With r2SCAN meta-GGA, we obtain for Tb4N2Se3 (No. 12) a Pugh's ductility index (B/G) of 1.82, a longitudinal elastic wave velocity (vl) of 4.24 km s⁻¹, a vt of 2.39 km s⁻¹, an average acoustic velocity of 2.66 km s⁻¹, a Debye temperature TD of 278 K and a κ_min of 0.62 W m-1 K-1.
With r2SCAN+rVV10, we obtain for C10H22O4 (No. 14) a Pugh's ductility index (B/G) of 2.06, a longitudinal elastic wave velocity (vl) of 4.68 km s⁻¹, a vt of 2.54 km s⁻¹, an average acoustic velocity of 2.84 km s⁻¹, a Debye temperature TD of 434 K and a κ_min of 1.4 W m-1 K-1.
With r2SCAN meta-GGA, we obtain for intermetallic Y10NiCd3 (No. 194) (remark: metallic, and in good metals electrons carry most of the heat) a Pugh's ductility index (B/G) of 1.87, a longitudinal elastic wave velocity (vl) of 4.10 km s⁻¹, a vt of 2.29 km s⁻¹, an average acoustic velocity of 2.55 km s⁻¹, a Debye temperature TD of 249 K and a κ_min of 0.52 W m-1 K-1.
Calculations on niobium chromium phosphide (NbCrP) (No. 62) with r2SCAN meta-GGA (remark: metallic, and in good metals electrons carry most of the heat) yield a Pugh's ductility index (B/G) of 1.61, a longitudinal elastic wave velocity (vl) of 7.39 km s⁻¹, a vt of 4.31 km s⁻¹, an average acoustic velocity of 4.78 km s⁻¹, a Debye temperature TD of 596 K and a κ_min of 1.6 W m-1 K-1.
With r2SCAN meta-GGA, we obtain for intermetallic Ba8MgAu4 (No. 12) (remark: metallic, and in good metals electrons carry most of the heat) a Pugh's ductility index (B/G) of 2.19, a longitudinal elastic wave velocity (vl) of 2.22 km s⁻¹, a vt of 1.18 km s⁻¹, an average acoustic velocity of 1.32 km s⁻¹, a Debye temperature TD of 111 K and a κ_min of 0.20 W m-1 K-1.
With r2SCAN meta-GGA, we obtain for Dy3Ni6Si2 (Im-3m) (remark: metallic, and in good metals electrons carry most of the heat) a Pugh's ductility index (B/G) of 1.74, a longitudinal elastic wave velocity (vl) of 5.05 km s⁻¹, a vt of 2.88 km s⁻¹, an average acoustic velocity of 3.20 km s⁻¹, a Debye temperature TD of 386 K and a κ_min of 0.99 W m-1 K-1.
Calculations on lanthanum yttrium sulfide (LaY2S4) (No. 63) with r2SCAN meta-GGA (remark: metallic, and in good metals electrons carry most of the heat) yield a Pugh's ductility index (B/G) of 2.02, a longitudinal elastic wave velocity (vl) of 5.45 km s⁻¹, a vt of 2.98 km s⁻¹, an average acoustic velocity of 3.32 km s⁻¹, a Debye temperature TD of 342 K and a κ_min of 0.76 W m-1 K-1.
With r2SCAN+rVV10, we obtain for lanthanum silver magnesium telluride (LaAgMgTe3) (No. 11) a Pugh's ductility index (B/G) of 2.03, a longitudinal elastic wave velocity (vl) of 3.43 km s⁻¹, a vt of 1.87 km s⁻¹, an average acoustic velocity of 2.09 km s⁻¹, a Debye temperature TD of 203 K and a κ_min of 0.43 W m-1 K-1.
Calculations on lanthanum iridium gallium silicide (La2Ir4GaSi3) (No. 115) with r2SCAN meta-GGA (remark: metallic, and in good metals electrons carry most of the heat) yield a Pugh's ductility index (B/G) of 2.90, a longitudinal elastic wave velocity (vl) of 4.73 km s⁻¹, a vt of 2.30 km s⁻¹, an average acoustic velocity of 2.59 km s⁻¹, a Debye temperature TD of 295 K and a κ_min of 0.76 W m-1 K-1.
Calculations on CuSb6O8(SO4)2 (No. 2) with r2SCAN+rVV10 yield a Pugh's ductility index (B/G) of 2.07, a longitudinal elastic wave velocity (vl) of 3.80 km s⁻¹, a vt of 2.06 km s⁻¹, an average acoustic velocity of 2.30 km s⁻¹, a Debye temperature TD of 281 K and a κ_min of 0.74 W m-1 K-1.
With r2SCAN meta-GGA, we obtain for titanium rhodium silicide (TiRhSi) (No. 189) (remark: metallic, and in good metals electrons carry most of the heat) a Pugh's ductility index (B/G) of 2.08, a longitudinal elastic wave velocity (vl) of 6.98 km s⁻¹, a vt of 3.78 km s⁻¹, an average acoustic velocity of 4.22 km s⁻¹, a Debye temperature TD of 517 K and a κ_min of 1.4 W m-1 K-1.
With r2SCAN+U, we obtain for barium strontium iron oxide (BaSr2Fe2O6) (No. 139) a Pugh's ductility index (B/G) of 2.14, a longitudinal elastic wave velocity (vl) of 5.90 km s⁻¹, a vt of 3.17 km s⁻¹, an average acoustic velocity of 3.53 km s⁻¹, a Debye temperature TD of 431 K and a κ_min of 1.1 W m-1 K-1.
Calculations on AsTeSe4 (C2/m) with r2SCAN+rVV10 (remark: metallic, and in good metals electrons carry most of the heat) yield a Pugh's ductility index (B/G) of 2.57, a longitudinal elastic wave velocity (vl) of 3.12 km s⁻¹, a vt of 1.58 km s⁻¹, an average acoustic velocity of 1.77 km s⁻¹, a Debye temperature TD of 180 K and a κ_min of 0.41 W m-1 K-1.
With r2SCAN meta-GGA, we obtain for intermetallic Sc3CoIr2Sn3 (No. 189) (remark: metallic, and in good metals electrons carry most of the heat) a Pugh's ductility index (B/G) of 1.87, a longitudinal elastic wave velocity (vl) of 4.97 km s⁻¹, a vt of 2.77 km s⁻¹, an average acoustic velocity of 3.09 km s⁻¹, a Debye temperature TD of 351 K and a κ_min of 0.85 W m-1 K-1.
With r2SCAN meta-GGA, we obtain for Ba2B2O5 (No. 2) a Pugh's ductility index (B/G) of 2.85, a longitudinal elastic wave velocity (vl) of 4.13 km s⁻¹, a vt of 2.02 km s⁻¹, an average acoustic velocity of 2.27 km s⁻¹, a Debye temperature TD of 269 K and a κ_min of 0.72 W m-1 K-1.
With r2SCAN+U, we obtain for silver nickel fluoride (Ag2NiF4) (No. 55) a Pugh's ductility index (B/G) of 3.53, a longitudinal elastic wave velocity (vl) of 3.98 km s⁻¹, a vt of 1.80 km s⁻¹, an average acoustic velocity of 2.03 km s⁻¹, a Debye temperature TD of 258 K and a κ_min of 0.77 W m-1 K-1.
Calculations on intermetallic La2Ag6Zn (No. 164) with r2SCAN meta-GGA (remark: metallic, and in good metals electrons carry most of the heat) yield a Pugh's ductility index (B/G) of 6.29, a longitudinal elastic wave velocity (vl) of 3.25 km s⁻¹, a vt of 1.18 km s⁻¹, an average acoustic velocity of 1.34 km s⁻¹, a Debye temperature TD of 143 K and a κ_min of 0.40 W m-1 K-1.
Calculations on SeS2 (P1) with r2SCAN+rVV10 yield a Pugh's ductility index (B/G) of 1.78, a longitudinal elastic wave velocity (vl) of 2.56 km s⁻¹, a vt of 1.45 km s⁻¹, an average acoustic velocity of 1.61 km s⁻¹, a Debye temperature TD of 158 K and a κ_min of 0.33 W m-1 K-1.
Calculations on neodymium tantalum oxide (Nd3TaO7) (No. 63) with r2SCAN meta-GGA yield a Pugh's ductility index (B/G) of 1.88, a longitudinal elastic wave velocity (vl) of 6.07 km s⁻¹, a vt of 3.39 km s⁻¹, an average acoustic velocity of 3.77 km s⁻¹, a Debye temperature TD of 460 K and a κ_min of 1.2 W m-1 K-1.
Calculations on intermetallic HfZrAu (No. 123) with r2SCAN meta-GGA (remark: metallic, and in good metals electrons carry most of the heat) yield a Pugh's ductility index (B/G) of 2.42, a longitudinal elastic wave velocity (vl) of 4.10 km s⁻¹, a vt of 2.11 km s⁻¹, an average acoustic velocity of 2.37 km s⁻¹, a Debye temperature TD of 256 K and a κ_min of 0.61 W m-1 K-1.
Calculations on LaPd2CuGa2 (Cmmm) with r2SCAN meta-GGA (remark: metallic, and in good metals electrons carry most of the heat) yield a Pugh's ductility index (B/G) of 2.76, a longitudinal elastic wave velocity (vl) of 4.46 km s⁻¹, a vt of 2.21 km s⁻¹, an average acoustic velocity of 2.48 km s⁻¹, a Debye temperature TD of 283 K and a κ_min of 0.73 W m-1 K-1.
With r2SCAN meta-GGA, we obtain for intermetallic Cr2RhPt9 (No. 123) (remark: metallic, and in good metals electrons carry most of the heat) a Pugh's ductility index (B/G) of 2.76, a longitudinal elastic wave velocity (vl) of 4.45 km s⁻¹, a vt of 2.20 km s⁻¹, an average acoustic velocity of 2.47 km s⁻¹, a Debye temperature TD of 299 K and a κ_min of 0.81 W m-1 K-1.
With r2SCAN+rVV10, we obtain for C9H11MnN9O2 (No. 15) a Pugh's ductility index (B/G) of 2.39, a longitudinal elastic wave velocity (vl) of 3.89 km s⁻¹, a vt of 2.01 km s⁻¹, an average acoustic velocity of 2.25 km s⁻¹, a Debye temperature TD of 316 K and a κ_min of 0.98 W m-1 K-1.
With r2SCAN meta-GGA, we obtain for ScTiPt2Cu2Al2 (No. 115) (remark: metallic, and in good metals electrons carry most of the heat) a Pugh's ductility index (B/G) of 3.38, a longitudinal elastic wave velocity (vl) of 4.88 km s⁻¹, a vt of 2.25 km s⁻¹, an average acoustic velocity of 2.53 km s⁻¹, a Debye temperature TD of 307 K and a κ_min of 0.86 W m-1 K-1.
Calculations on Y2Sn3Sb (I41/amd) with r2SCAN meta-GGA (remark: metallic, and in good metals electrons carry most of the heat) yield a Pugh's ductility index (B/G) of 1.66, a longitudinal elastic wave velocity (vl) of 4.05 km s⁻¹, a vt of 2.34 km s⁻¹, an average acoustic velocity of 2.60 km s⁻¹, a Debye temperature TD of 259 K and a κ_min of 0.54 W m-1 K-1.
With r2SCAN+rVV10, we obtain for C8H9NO2S (No. 2) a Pugh's ductility index (B/G) of 2.47, a longitudinal elastic wave velocity (vl) of 4.22 km s⁻¹, a vt of 2.16 km s⁻¹, an average acoustic velocity of 2.42 km s⁻¹, a Debye temperature TD of 342 K and a κ_min of 1.1 W m-1 K-1.
With r2SCAN meta-GGA, we obtain for lanthanum cobalt rhodium germanide (LaCoRhGe2) (No. 119) (remark: metallic, and in good metals electrons carry most of the heat) a Pugh's ductility index (B/G) of 1.99, a longitudinal elastic wave velocity (vl) of 4.80 km s⁻¹, a vt of 2.63 km s⁻¹, an average acoustic velocity of 2.93 km s⁻¹, a Debye temperature TD of 332 K and a κ_min of 0.81 W m-1 K-1.
Experiment gives LiTaO3 (R3c) a longitudinal speed of sound of 6.16 km/s, a transverse speed of sound of 3.6 km/s and a Debye temperature of 452 K (single crystal, diffraction). Calculations on LiTaO3 (R-3c) with r2SCAN meta-GGA yield a Pugh's ductility index (B/G) of 1.48, a longitudinal elastic wave velocity (vl) of 6.52 km s⁻¹, a vt of 3.89 km s⁻¹, an average acoustic velocity of 4.30 km s⁻¹, a Debye temperature TD of 583 K and a κ_min of 1.6 W m-1 K-1.
With r2SCAN meta-GGA, we obtain for cesium oxide (CsO3) (No. 14) a Pugh's ductility index (B/G) of 2.26, a longitudinal elastic wave velocity (vl) of 2.62 km s⁻¹, a vt of 1.38 km s⁻¹, an average acoustic velocity of 1.55 km s⁻¹, a Debye temperature TD of 168 K and a κ_min of 0.40 W m-1 K-1.
With r2SCAN+U, we obtain for MgMnTeO6 (No. 149) a Pugh's ductility index (B/G) of 1.74, a longitudinal elastic wave velocity (vl) of 6.80 km s⁻¹, a vt of 3.88 km s⁻¹, an average acoustic velocity of 4.31 km s⁻¹, a Debye temperature TD of 581 K and a κ_min of 1.7 W m-1 K-1.
With r2SCAN meta-GGA, we obtain for titanium niobium sulfide (Ti4NbS8) (No. 166) (remark: metallic, and in good metals electrons carry most of the heat) a Pugh's ductility index (B/G) of 1.51, a longitudinal elastic wave velocity (vl) of 6.50 km s⁻¹, a vt of 3.86 km s⁻¹, an average acoustic velocity of 4.27 km s⁻¹, a Debye temperature TD of 484 K and a κ_min of 1.1 W m-1 K-1.
With r2SCAN meta-GGA, we obtain for Ca2Au4Ga3Ge (P-4m2) (remark: metallic, and in good metals electrons carry most of the heat) a Pugh's ductility index (B/G) of 4.16, a longitudinal elastic wave velocity (vl) of 3.44 km s⁻¹, a vt of 1.47 km s⁻¹, an average acoustic velocity of 1.66 km s⁻¹, a Debye temperature TD of 181 K and a κ_min of 0.48 W m-1 K-1.